DFT results

crystal	space group	case	method	remark	average DOS within approximately ±0.4 eV of the Fermi level [states/eV per atom]
ordered Ge₀.₀₆₂₅Si₀.₉₃₇₅	R3	substitutional phosphorus impurity at the silicon site (site 5 of 7), sublattice concentration 1/30	r2SCAN-L	-	0.189
Ag₂Zn₃Al₂	C2/m	-	mBEEF	-	0.301
BaIr₂O₆	P3̄1m	-	DFT (PBEsol)	-	0.607
TaNiSi	R3̄m	substitutional germanium impurity at the silicon site, sublattice concentration 1/8	rev-vdW-DF2	-	0.549
Ti4MoWCr6	I4/mmm	-	vdW-DF-cx	-	1.327
Pd₄CuAgSn₈	C2/m	-	DFT (r2SCAN)	-	0.357
hexagonal zirconium monoxide	-	-	vdW-DF3-opt1	doubtful: the average over energy may be far from the value at the Fermi level itself, and can even change the other way	0.102
NbWO₄	I4₁md	neutral tungsten on the niobium site, 36-atom host supercell	hybrid DFT (HSE06)	-	0.253